Q: What does ωB97M-V/SMD//B3LYP-D4 with no outer waters give for the [Rh(C2H7NO)(H2O)4]3+ cation in aqueous media (octahedral, singlet, ligand bound by 1 alcohol OH and 1 amine N, protonated at coordinated alcohol O; ligand, in any protonation state: ethanolamine) (remark: a structure keeps a stray imaginary mode)?
A: The WBI(Rh–N_amine) is 0.55, the WBO(Rh–OH, ligand alcohol) is 0.37, the lowest Rh–H2O bond order (Wiberg) is 0.28 and the maximum rhodium–water bond order (Wiberg) is 0.36.